With optB88-vdW//rev-vdW-DF2, we obtain for the reaction Al(CH3)2Cl* → Al(CH3)2* + Cl* on Al/Ni-terminated NiAl(110) precovered with 3.0 Me-amd per nm² (1.64 nm² cell, Me-amd: N,N'-dimethylacetamidinate) (remark: the same calculation in rev-vdW-DF2 missed its lab check on clean surfaces' barriers) an activation barrier from the adsorbed reactant of 1.14 eV and an energy of the transition state relative to the gas-phase reactant of 0.51 eV.
Calculations on the reaction Ru(Me-amd)2(CO)2* → Ru(CH3NC(CH3)NCH2)(Me-amd)(CO)2* + H* on Ru(10-15) precovered with 5.9 Si per nm² (1.69 nm² cell, Me-amd: N,N'-dimethylacetamidinate) with RPBE//rev-vdW-DF2 (remark: an adsorbed state may be short-lived; the reactant is unbound in this method, so this means little) yield an activation barrier from the adsorbed reactant of 0.78 eV.
With optB88-vdW//rev-vdW-DF2, we obtain for the reaction Rh(cod)(Cp)* → Rh(cyclo[CCH2CH2CHCHCH2CH2CH])(Cp)* + H* on Rh(211) precovered with 11.2 H per nm² (1.78 nm² cell, cod: 1,5-cyclooctadiene) (remark: the same calculation in rev-vdW-DF2 missed its lab check on clean surfaces' barriers; an adsorbate's ring lies on the surface, and has nearly left its metal; the barrier may be too high, as the path starts above the reactants' lowest state) an activation barrier from the adsorbed reactant of 1.35 eV.
Calculations on SiH$_{3}$N(CH$_{3}$)$_{2}$* → N(CH$_{3}$)$_{2}$* + SiH$_{3}$* on CoSi$_{2}$(111) with Si termination and a PF$_{3}$ precoverage of 1.8 per nm² (simulation cell of 1.12 nm² in the surface plane) with r²SCAN+rVV10//rev-vdW-DF2 (remark: the same calculation in rev-vdW-DF2 missed its lab check on clean surfaces' barriers; a lower path may have been missed) yield an activation barrier from the adsorbed reactant of 0.36 eV.
Calculations on the reaction SiH2I2* → SiH2I* + I* on Si-terminated NiSi2(111) precovered with 6.1 I per nm² (1.15 nm² cell) with optB88-vdW//rev-vdW-DF2 (remark: the same calculation in rev-vdW-DF2 missed its lab check on clean surfaces' barriers) yield an activation barrier from the adsorbed reactant of 0.87 eV, a reverse activation barrier from the separately adsorbed products of 0.72 eV and an energy of the transition state relative to the gas-phase reactant of 0.20 eV.
Calculations on the reaction AlH2(EtCp)* → AlH(EtCp)* + H* on Al/Ru-terminated RuAl(110) with r²SCAN+rVV10//rev-vdW-DF2 (remark: the same calculation in rev-vdW-DF2 missed its lab check; an adsorbate's ring lies on the surface, and has nearly left its metal; the slab's lower magnetic state isn't used; the top lies below the separated reactants or products) yield an activation barrier from the adsorbed reactant of 0.03 eV.
Calculations on the step in which adsorbed cyclo[CCCHCHCHCH] gives up H to the Si/Ti-terminated TiSi$_{2}$(131) surface of the C54 phase (axes a < b < c), leaving cyclo[CCCCHCHCH]* with r²SCAN+rVV10//rev-vdW-DF2 (remark: the same calculation in rev-vdW-DF2 missed its lab check) yield an activation barrier from the adsorbed reactant of 1.37 eV.
With optB88-vdW//rev-vdW-DF2, we obtain for decomposition of SiHN(C(CH$_{3}$)(NCH(CH$_{3}$)$_{2}$))(CH(CH$_{3}$)$_{2}$)* into SiN(C(CH$_{3}$)(NCH(CH$_{3}$)$_{2}$))(CH(CH$_{3}$)$_{2}$)* and H* on the Ni/Si termination of NiSi(010) (b < a < c axis convention) (remark: the same calculation in rev-vdW-DF2 missed its lab check) an activation barrier from the adsorbed reactant of 0.63 eV.
With optB88-vdW//rev-vdW-DF2, we obtain for OCHCH$_{2}$CO* dissociation to CHCH$_{2}$CO* + O* at the (100) surface of iridium (remark: the same calculation in rev-vdW-DF2 missed its lab check) an activation barrier from the adsorbed reactant of 0.59 eV.
With rev-vdW-DF2, we obtain for the reaction Cu(CH3CH(CH2)CH3)* → Cu* + CH3CH(CH2)CH3* on Al/Cu-terminated θ-CuAl2(101) (remark: this method missed its lab check; a bond is so stretched that an adsorbate may be little more than its pieces; the surface itself rearranges; only an estimate, as no saddle converged; the top lies below the separated reactants or products) an activation barrier from the adsorbed reactant of -0.01 eV.
With r²SCAN+rVV10//rev-vdW-DF2, we obtain for the reaction Si(CH3)(OC(CH3)(CHC(CH3)(O)))* → acac* + SiCH3* on Pt(111) (acac: acetylacetonate) (remark: the same calculation in rev-vdW-DF2 missed its lab check) an activation barrier from the adsorbed reactant of 1.08 eV.
With rev-vdW-DF2, we obtain for the reaction ScCp2Cl* → ScCp2* + Cl* on Al/Sc-terminated Al3Sc(111) precovered with 6.9 Cl per nm² (simulation cell of 2.03 nm² in the surface plane) (remark: this method missed its lab check on clean surfaces' barriers; an adsorbed state may be short-lived; the barrier may be too high, as the path starts above the reactants' lowest state) an activation barrier from the adsorbed reactant of 0.84 eV.
Calculations on the reaction HfH(NH)F* → HfH(NH)* + F* on Hf/N-terminated HfN(100) with optB88-vdW//rev-vdW-DF2 (remark: the same calculation in rev-vdW-DF2 missed its lab check) yield an activation barrier from the adsorbed reactant of 1.22 eV.
Calculations on the reaction CCHCHC* → CHCHC* + C* on Al-terminated Ni2Al3(10-11) with rev-vdW-DF2 (remark: this method missed its lab check) yield an activation barrier from the adsorbed reactant of 1.48 eV.
With rev-vdW-DF2, we obtain for the reaction Si(CH3)3(N(C(CH3)(NCH(CH3)2))(CH(CH3)2))* → Si(CH3)2(N(C(CH3)(NCH(CH3)2))(CH(CH3)2))* + CH3* on Co(0001) (remark: this method missed its lab check) an activation barrier from the adsorbed reactant of 1.24 eV and an energy of the transition state relative to the gas-phase reactant of 0.29 eV.
Calculations on the reaction Zr(cyclo[CCHCHCHCH])* → Zr* + cyclo[CCHCHCHCH]* on Al-terminated D023-ZrAl3(110) with optB88-vdW//rev-vdW-DF2 (remark: the same calculation in rev-vdW-DF2 missed its lab check) yield an activation barrier from the adsorbed reactant of 2.25 eV.